{"formula": "B-doped wurtzite GaN with B on 4.17% of cation sites", "case": "fully relaxed, one Ga46B2N48 SQS, uniform switching through the layered hexagonal (P6_3/mmc) structure", "xc": "r2SCAN+rVV10", "V‡ per cation site [Å^3]": 22.18, "c/a ratio at the transition state": 1.490, "calculated E_gap (at the transition state) [eV]": 2.10}
{"formula": "La:Hf0.5Zr0.5O2 in the antipolar Pbca phase, 6.25 cation% La, with compensating V_O on 1.56% of O sites", "case": "epitaxial constraint: polar phase (001), biaxial strain -3%, orientation of lowest energy for this phase, 1 SQS, Hf15Zr15La2O63", "xc": "r2SCAN+rVV10", "V/N_cation [Å^3]": 33.47, "(σxx + σyy)/2 with z along the plane normal, tensile positive [GPa]": -3.8}
{"formula": "Ti-doped antipolar orthorhombic Pbca Hf0.5Zr0.5O2 with 9.38% of the cation sites occupied by Ti", "case": "σ = 0, single SQS configuration, Zr15Hf14Ti3O64", "xc": "r2SCAN+rVV10", "V/N_cation [Å^3]": 32.76}
{"formula": "wurtzite AlN with B on 16.7% of the cation sites", "case": "(0001) film at +3% biaxial strain, one quasi-random Al40B8N48 cell", "xc": "r2SCAN+rVV10", "V/N_cation [Å^3]": 19.92, "c/a lattice parameter ratio": 1.531, "average internal parameter u": 0.3856, "(σxx + σyy)/2 with z along the plane normal, tensile positive [GPa]": 10.7}
{"formula": "Dy-doped wurtzite AlN with Dy on 8.33% of cation sites", "case": "zero pressure, single Al44Dy4N48 SQS realization, lowest switching path found with all atoms free to move independently, 48 f.u.", "xc": "r2SCAN+rVV10", "remark": "4f levels left out", "V‡ per cation site [Å^3]": 22.20, "c/a ratio at the transition state": 1.599, "calculated E_gap (at the transition state) [eV]": 3.84}
{"formula": "Hf-doped wurtzite AlN with Hf on 6.25% of cation sites and charge-compensating vacancies on 2.08% of cation sites", "case": "(0001) film, 0% epitaxial strain, one Al44Hf3N48 SQS supercell", "xc": "r2SCAN+rVV10", "V/N_cation [Å^3]": 21.30, "c/a lattice parameter ratio": 1.591, "average internal parameter u": 0.3855, "(σxx + σyy)/2 with z along the plane normal, tensile positive [GPa]": 0.0}
{"formula": "polar orthorhombic (Pca21) HfO2", "case": "clamped to the polar phase's (111) plane at -3% biaxial strain, in its own lowest orientation", "xc": "r2SCAN+rVV10", "V/N_cation [Å^3]": 31.95, "(σxx + σyy)/2 with z along the plane normal, tensile positive [GPa]": -14.3}
{"formula": "wurtzite-type AlN", "case": "stress-free, uniform polarization reversal through the layered hexagonal structure", "xc": "r2SCAN+rVV10", "V‡ per cation site [Å^3]": 19.60, "c/a ratio at the transition state": 1.306, "calculated E_gap (at the transition state) [eV]": 3.94}
{"formula": "Y-doped wurtzite GaN with Y on 16.7% of cation sites", "case": "(0001) film, 0% epitaxial strain, one Ga40Y8N48 SQS supercell", "xc": "r2SCAN+rVV10", "V/N_cation [Å^3]": 24.51, "c/a lattice parameter ratio": 1.597, "average internal parameter u": 0.3822, "(σxx + σyy)/2 with z along the plane normal, tensile positive [GPa]": 0.0}
{"formula": "polar orthorhombic (Pca21) ZrO2 with La on 3.12% of the cation sites and Nb on 3.12% of the cation sites", "case": "stress-free, one quasi-random Zr30LaNbO64 cell, uniform polarization reversal with oxygen crossing the cation planes, through Pbcm", "xc": "r2SCAN+rVV10", "V‡ per cation site [Å^3]": 33.38, "calculated E_gap (at the transition state) [eV]": 3.69}
{"formula": "vacancy-compensated 12.5 cation% Al-doped HfO2 in the polar Pca21 structure (3.12% of O sites vacant, dopants grouped on neighbouring cation sites)", "case": "Hf28Al4O62 cell at zero stress, coherent polarization reversal via the tetragonal structure", "xc": "r2SCAN+rVV10", "remark": "the tetragonal structure is distorted", "V‡ per cation site [Å^3]": 33.15, "calculated E_gap (at the transition state) [eV]": 4.55}
{"formula": "scandium-doped ZrO2 in the polar Pca2_1 phase, Sc on 6.25% of cation sites with compensating V_O on 1.56% of O sites", "case": "(111) film, +2% epitaxial strain, one Zr30Sc2O63 SQS supercell", "xc": "r2SCAN+rVV10", "V/N_cation [Å^3]": 34.63, "mean displacement of the anions along the polar axis from the cubic fluorite positions [Å]": 0.242, "(σxx + σyy)/2 with z along the plane normal, tensile positive [GPa]": 5.8}
{"formula": "polar orthorhombic (Pca21) Hf0.5Zr0.5O2 with Mg on 3.12% of the cation sites and compensating vacancies on 1.56% of the O sites", "case": "(001) film at -3% biaxial strain, one quasi-random Zr16Hf15MgO63 cell, lowest unconstrained path found for polarization reversal in 32 formula units", "xc": "r2SCAN+rVV10", "V‡ per cation site [Å^3]": 32.23, "calculated E_gap (at the transition state) [eV]": 4.18}
{"formula": "B4 AlN with 4.17% As occupancy of the anion site", "case": "variable-cell relaxation to zero stress, Al48N46As2 supercell", "xc": "r2SCAN+rVV10", "V/N_cation [Å^3]": 21.47, "c/a lattice parameter ratio": 1.601, "average internal parameter u": 0.3822}
{"formula": "polar orthorhombic (Pca21) HfO2 with Zr on 75% of the cation sites", "case": "fully relaxed at zero stress, one Zr24Hf8O64 special quasirandom structure, uniform switching path that exchanges the polar and spacer layers", "xc": "r2SCAN+rVV10", "remark": "another path to the same state is lower", "V‡ per cation site [Å^3]": 36.08, "calculated E_gap (at the transition state) [eV]": 5.16}
{"formula": "wurtzite-type GaN with zinc substituted on 25% and zirconium on 25% of the cation sites", "case": "fully relaxed, one Ga24Zn12Zr12N48 SQS, uniform switching through the layered hexagonal (P6_3/mmc) structure", "xc": "r2SCAN+rVV10", "V‡ per cation site [Å^3]": 24.11, "c/a ratio at the transition state": 1.358, "calculated E_gap (at the transition state) [eV]": 1.38}